DFT results

[LDA] Al₂Ga₂SiO₈(001) surface (space group C2/m), thickness t = 22.3 Å: ionisation energy = 7.0 eV
[SevenNet-l3i5 (machine-learned potential)] ordered Ga₀.₅Al₀.₅Bi(112̄0) surface (space group P3m1), thickness t = 8.9 Å: surface formation energy = 0.3 J/m^2
[r²SCAN] Nb₂CN (space group P4/mmm): average volume per atom = 11 A^3/atom
[HSE] zinc-blende GaSb (space group F-43m), (110) surface, 6.6 Å film: calculated E_g^dir = 1.065 eV; vs experiment: bulk GaSb (sphalerite, F-43m): band gap 0.72 eV
[GGA-PBEsol] TaTi(010) surface (space group Cmmm), thickness t = 9.2 Å: electronic DOS in a window of about ±0.2 eV centered on the Fermi energy = 1.789 states/eV per atom
[r²SCAN] PbAl₅Ba₅ (space group P6̄m2), zinc substituting for aluminum (3-fold site), site fraction 1/15 (remark: doubtful: the cells may differ in a second way, such as a distortion that only some of them made, so their differences needn't come from the stated change): electronic DOS in a window of about ±0.4 eV centered on the Fermi energy = 0.386 states/eV per atom
[PET-OMat-S (machine-learned potential)] SnGeSi₁₀ (space group P1), neutral vacant silicon site (site 7 of 10), pure-element reservoirs, 24-atom supercell: defect formation enthalpy ΔH_f = 1.8 eV
[GGA-PBE] B2 nickel monoaluminide(110) surface (space group Pm3̄m), thickness t = 6.1 Å: surface formation energy = 1.6 J/m^2
[r²SCAN] AlAg₄(101̄1) surface (space group R3̄m), thickness t = 10.0 Å: electron work function = 4.1 eV
[vdW-DF-cx] TiZrCS(112̄0) surface (space group R3m), thickness t = 5.0 Å: calculated bandgap energy = 0.0 eV
[rVV10] Re₂TaTi (space group Fm3̄m), neutral titanium antisite on the tantalum site, 32 atoms per supercell: electronic DOS in a window of about ±0.4 eV centered on the Fermi energy = 0.568 states/eV per atom
[GGA-PBEsol] CoFeB₂ (space group P2₁/m): electronic DOS in a window of about ±0.4 eV centered on the Fermi energy = 0.706 states/eV per atom, spin polarization near the Fermi level = -49.76 %, maximum local spin moment = 0.979 μB
[WC] CoLiAs (space group P4/nmm): electronic DOS in a window of about ±0.2 eV centered on the Fermi energy = 0.779 states/eV per atom
[PET-OMat-S (machine-learned potential)] ScPdSb (space group Imm2), neutral Pd vacancy, under +0.75% of biaxial strain in the (110) plane (on the ordered crystal's own axes), 24-atom cell, from the pure elements: defect formation enthalpy ΔH_f = 1.6 eV
[SevenNet-l3i5 (machine-learned potential)] ordered Hf₀.₇₅Zr₀.₂₅O₂ (space group Pmm2), neutral vacant hafnium site (site 1 of 2), pure-element reservoirs, 24-atom supercell: defect formation enthalpy ΔH_f = 16.4 eV
[SevenNet-0+D3(BJ) (machine-learned potential)] GaTlZnO₄ (space group R3m): bulk modulus B_0 = 156 GPa